Simulation summary

GGA-PBEsol gives the Σ3 (111)[1-10] symmetric tilt CSL boundary in CsCl-type RuAl with Ru substituted by Si (one segregated atom for every 0.62 nm² of boundary) (remark: not checked against measurements; the fracture surfaces are metastable) a Rice-Wang change in cleavage work per impurity atom (negative when embrittling), impurity at its minimum-energy site on either cleaved surface of -1.03 eV.
r²SCAN+rVV10//rev-vdW-DF2 predicts that the reaction AlH2(Cp)* → AlH2* + (Cp)* on Al/Ni-terminated NiAl(110) (remark: the same calculation in rev-vdW-DF2 missed its lab check; no saddle was found on the path) has an E_max(proposed path) − E(adsorbed reactant) of 0.66 eV and an energy of the highest point on the proposed path relative to the gas-phase reactant of -1.86 eV.
transition-state theory on RPBE//r²SCAN+rVV10 predicts that the reaction P (adatom) + Si (top layer) → P (top layer) + Si (adatom) (an adatom's exchange into the top layer) on clean Si(001)-(2×1) under +3.0% biaxial strain (2.51 nm² supercell) (remark: not checked against measurements; a bare dimer is flat rather than buckled in some state; a structure isn't fully relaxed; its electronic state is in doubt; on this stretched face a flat dimer may be lower) has a log10 k (k in s⁻¹) at 400 °C of 5.4, a log10 k (k in s⁻¹) at 600 °C of 7.2, a log10 k (k in s⁻¹) at 800 °C of 8.4 and a log10 k (k in s⁻¹) at 1000 °C of 9.1.
HSE06 on r²SCAN geometries gives an O atom (bonded to 1 In, 1 Ga and 1 Zn at 1.92 to 2.05 Å) in amorphous In-Ga-Zn oxide (In:Ga:Zn = 1:3:2) (defect-free, quenched sample 7) (remark: such values missed their lab check; a learned potential made the glass) an oxygen-17 quadrupolar coupling C_Q of -4.17 MHz.
r²SCAN+rVV10 predicts that the band of the rock of CH3 bonded to Si (the 2nd highest in wavenumber of 3 such; one mode per cell) at the reacting site after the step O-H* + SiMe3(NMe2) → O-SiMe2(NMe2)* + CH4 on amorphous SiO2 with 4.1 OH per nm² (1.5 nm² cell) (remark: not checked against measurements; one small patch, and a learned potential made the glass; noisy force constants; the product may have lower forms) has an IR intensity per cell from the dynamic dipole normal to the surface of 1.6 km/mol.
r²SCAN+rVV10 on rescaled rev-vdW-DF2 geometries predicts that W in place of one Ni atom 1.6 Å below the Ni/Si-terminated NiSi(010) surface (axes b < a < c) (remark: the same calculation in rev-vdW-DF2 missed its lab check on pure metals) has an incorporation energy of W in place of Ni with respect to crystalline W and ferromagnetic crystalline Ni of 1.64 eV and an impurity segregation energy, E(this site) − E(same site type 5.0 Å deep) of -0.69 eV.
scalar-relativistic Hartree-Fock gives an isolated pair of neutral Tc and Lu atoms (lowest electronic state found, relative to the separate atoms) (remark: not checked against measurements) a two-body interaction energy at 1.4 Å separation of 32.43 eV, a two-body interaction energy at 1.5 Å separation of 21.04 eV, a two-body interaction energy at 1.6 Å separation of 13.55 eV, a two-body interaction energy at 1.8 Å separation of 6.055 eV and a two-body interaction energy at 2 Å separation of 2.666 eV.
r²SCAN+rVV10 gives C in an interstitial position (C_{i}) in 1T-HfS2 [P-3m1] a Bader charge of the C atom in charge state +4 of -0.40 e, a Bader charge of the C atom in charge state +2 of -1.48 e, a Bader charge of the C atom in charge state +1 of -1.40 e, a Bader charge of the C atom in charge state -1 of -1.30 e and a Bader charge of the C atom in charge state -2 of -1.38 e.
r²SCAN + Landauer transport gives the interface between hcp Ru(0001) and fcc Ir(111) (mean of 3 small samples, listed from the bottom up, strained by up to 0.3%, close-packed rows parallel, with about 50% of the atoms exchanged at random between the two interfacial planes) (remark: this method missed its lab check on sharp joins of pure metals; the mixing is imposed, and needn't be stable) an area-normalized resistance of 0.318 fΩ m².
HSE06 gives the Al–H complex (Al_{Hf}–H_{i}) in monoclinic HfO2 (charge +1, spin 1/2, about C1 symmetry, nucleus: Hf with 7 O at 2.03 to 2.20 Å, 2.2 Å from the atom with the most spin) (remark: a lower, rearranged state exists) a local spin population from Voronoi analysis of -0.011 electrons, an integrated p spin density inside the atomic PAW sphere of -0.001 electrons and an atomic d spin population ρd (PAW sphere) of -0.010 electrons.
transition-state theory on optB88-vdW//r²SCAN+rVV10 (no better than guessing on published processes) gives the initial uptake of (cyclopentadienyl)trimethoxohafnium after the inhibitor bis(dimethylamino)dimethylsilane (100 Pa; a full layer wherever it stays) on bare Cu(111) as against amorphous HfO2 with 6.7 × 10¹⁴ OH/cm² (p_precursor = 10 Pa) (remark: r2SCAN+rVV10 missed its lab check on sticking probabilities; first steps on ideal surfaces, not a film's selectivity; one patch of a glass that a learned potential made; the limits are for a further step that takes 1 s or no time; this approach missed its lab check on selectivity; uptake on HfO2 is rough) a lower bound on log10(r_uptake on Cu(111) / r_uptake on HfO2) at 150 °C of 3.4, a lower bound on log10(r_uptake on Cu(111) / r_uptake on HfO2) at 250 °C of 1.2, a lower bound on log10(r_uptake on Cu(111) / r_uptake on HfO2) at 350 °C of -0.5, an upper limit of log10(R_Cu(111)/R_HfO2) for uptake at 150 °C of 5.0, an upper limit of log10(R_Cu(111)/R_HfO2) for uptake at 250 °C of 4.7 and an upper limit of log10(R_Cu(111)/R_HfO2) for uptake at 350 °C of 4.5.
transition-state theory on HSE06//r²SCAN+rVV10 with r²SCAN+rVV10's prefactor predicts that an isolated Cu adatom on a 1T-SnS2 monolayer (remark: the same calculation in r2SCAN+rVV10 missed its lab check on barriers; may depend on the cell and k-mesh) has a single-path hopping rate in the most favorable direction at 25 °C of 100 s⁻¹, a single-path hopping rate in the most favorable direction at 100 °C of 15000 s⁻¹, a single-path hopping rate in the most favorable direction at 250 °C of 4.7e+06 s⁻¹ and a single-path hopping rate in the most favorable direction at 400 °C of 1.1e+08 s⁻¹.
optB88-vdW//rev-vdW-DF2 gives Si-terminated TiSi(210) (lattice constants b < c < a) with adsorbed SiI3CH3 (remark: the same calculation in rev-vdW-DF2 missed its lab check; an adsorbate has partly split; some starts fell apart, so it may be short-lived) an adsorption energy E_ads (negative = bound) of -2.01 eV and an E_f (vs. CH4(g), SiH4(g), HI(g), H2(g)) of -4.02 eV.
transition-state theory on optB88-vdW//r²SCAN+rVV10 predicts that tetrakis(ethylmethylamido)hafnium adsorbed on a full inhibitor layer of acetylacetone (enol) (bound by Hacac + NH2* → C5H7O2* + NH3; 3.4 per nm²) on amorphous Si3N4 surface with 4.3 NH2 nm⁻² and 4.3 NH nm⁻² (1.16 nm² supercell, gas pressure 10 Pa) (remark: not checked against measurements; one patch of a glass that a learned potential made; the slab has a lower form; with estimated vibrations) has a log10 of the equilibrium site occupancy (fraction of sites) by the intact molecule at 250 °C, neglecting reactions of -7.5.
scalar-relativistic ωB97M-V predicts that an isolated system of one neutral manganese atom and one neutral osmium atom (lowest unrestricted SCF solution located) (remark: unlike r2SCAN's) has a number of spin-up minus spin-down electrons with the atoms 2 Å apart of 7.
B3LYP-D4/C-PCM with no outer waters predicts that AsO3(OH)²⁻ (aq) (tetrahedral shape, 2S + 1 = 1) has an O–H bond length of the H with the most positive partial charge of 0.972 Å, a zero-point vibrational energy of 56.1 kJ mol⁻¹ and a CN(As) of 4.